Computed values

Q: What does DD-PBE0 on HSE06 geometries give for the complex formed by a Zr substitutional on Hf and a Ti substitutional on Hf (ZrHf–TiHf) in monoclinic HfO2 (charge -2, spin 1, about C1 symmetry, nucleus: Hf with 7 O at 2.05 to 2.25 Å, 4.02 Å from the atom with the most spin) (remark: hardly checked against measurements for such a metal; the isotropic part lacks core polarization)?
A: The Hf-177 isotropic HFCC is 2.31 MHz and the axial part (A∥ − A_iso)/2 of the ¹⁷⁷Hf hyperfine tensor is 0.19 MHz.